Calculated properties

[PBEsol ΔSCF on r²SCAN+rVV10 geometries] hydroxylated α-cristobalite SiO2(101) (single silanols, 4.9 OH/nm²), Cl atom (in Cl2H2NSi; bonded to Si; one of 2 alike) of the adsorbed product of the step O-SiCl3* + NH3 → O-SiCl2(NH2)* + HCl (earlier: SiCl4 binds at O-H and loses Cl as HCl), adsorbed at an areal density of 0.61/nm² (remark: not checked against measurements; the product may have lower forms): core-level Cl 2p3/2 binding-energy shift (relative to Cl bonded to Si in gaseous SiCl4) = -0.89 eV
[HSE06 ΔSCF on r²SCAN+rVV10 geometries] H-terminated Si(100)-(2×1) (one H per dimer atom), Cl atom (bonded to Si of the surface) of reacted ClF3 (split into Cl (on Si) and 3 × F (on Si)), adsorbed at an areal density of 0.85/nm² (remark: not checked against measurements; other products may be lower): core-level Cl 2p3/2 binding-energy shift (relative to Cl bonded to 3 F in gaseous ClF3) = -9.36 eV
[r²SCAN ΔSCF on r²SCAN+rVV10 geometries] clean (110) surface of tungsten, Cl atom (bonded to 3 W of the surface) of the adsorbed product of the step MoO2Cl2 → MoO2Cl* + Cl*, adsorbed at an areal density of 0.88/nm² (remark: not checked against measurements; the product may have lower forms): core-level Cl 2p3/2 binding-energy shift (relative to Cl bonded to Mo in gaseous MoO2Cl2, after adding the adsorbate-free surface's work function) = -2.10 eV, initial-state part of the Cl 2p3/2 shift (relative to Cl bonded to Mo in gaseous MoO2Cl2, after adding the adsorbate-free surface's work function) = 0.80 eV, final-state (screening) part of the Cl 2p3/2 shift (relative to Cl bonded to Mo in gaseous MoO2Cl2, after adding the adsorbate-free surface's work function) = -2.90 eV
[PBEsol ΔSCF on r²SCAN+rVV10 geometries] hydroxylated m-HfO2(-111) with terminal and bridging OH coverages of 2.3 and 2.3 nm⁻², Cl atom (bonded to Ta; Cl-Ta 2.33 Å) of intact adsorbed TaCl5, adsorbed at an areal density of 0.76/nm² (remark: not checked against measurements; a bond of the surface opens): core-level Cl 2p3/2 binding-energy shift (relative to Cl bonded to Ta in gaseous TaCl5, 2.27 Å from its heavy neighbour) = -2.60 eV
[PBEsol ΔSCF on r²SCAN+rVV10 geometries] pristine (010) facet of Pnma NiSi (smallest lattice constant b), Cl atom (in BCl2; bonded to B) of reacted BCl3 (split into BCl2 (on Ni and Si) and Cl (on Si)), adsorbed at an areal density of 0.89/nm² (remark: not checked against measurements; the thin slab distorts; the surface is metastable, as it has a lower form; other products may be lower): core-level Cl 2p3/2 binding-energy shift (relative to Cl bonded to B in gaseous BCl3, after adding the adsorbate-free surface's work function) = -3.59 eV
[r²SCAN ΔSCF on r²SCAN+rVV10 geometries] β-Si3N4(0001) with 6.0 NH2 and 6.0 NH per nm², Cl atom (in Cl4H2NSi2; bonded to Si; Cl-Si 2.09 Å) of the adsorbed product of the step N-Si(SiCl3)Cl2* + NH3 → N-Si(SiCl3)Cl(NH2)* + HCl (earlier: Si2Cl6 binds at N-H and loses Cl as HCl; SiCl3 = trichlorosilyl), coverage 0.67 per nm² (remark: not checked against measurements; the product may have lower forms): core-level Cl 2p3/2 binding-energy shift (relative to Cl bonded to Si in gaseous Si2Cl6) = -2.68 eV, initial-state part of the Cl 2p3/2 shift (relative to Cl bonded to Si in gaseous Si2Cl6) = -1.72 eV, final-state (screening) part of the Cl 2p3/2 shift (relative to Cl bonded to Si in gaseous Si2Cl6) = -0.96 eV
[HSE06 ΔSCF on r²SCAN+rVV10 geometries] Al2O3 (amorphous, 7.2 surface F per nm²), Cl atom (bonded to Ti, and to Al of the surface; Cl-Ti 2.66 Å, Cl-surface Al 2.30 Å) of intact adsorbed TiCl4, adsorbed at an areal density of 0.90/nm² (remark: not checked against measurements; one small patch, and a learned potential made the glass; the surface is metastable, as it has a lower form; partly dissociated, with a bond stretched by over 18%; a bond of the surface opens): core-level Cl 2p3/2 binding-energy shift (relative to Cl bonded to Ti in gaseous TiCl4) = 0.03 eV
[RPBE ΔSCF on r²SCAN+rVV10 geometries] bare Mo(110), Cl atom (bonded to Ta, and to Mo of the surface; one of 2 alike) of intact adsorbed TaCl5, coverage 0.89 per nm² (remark: not checked against measurements; at best metastable, as a reacted form is lower): core-level Cl 2p3/2 binding-energy shift (relative to Cl bonded to Ta in gaseous TaCl5, 2.32 Å from its heavy neighbour, after adding the adsorbate-free surface's work function) = -2.09 eV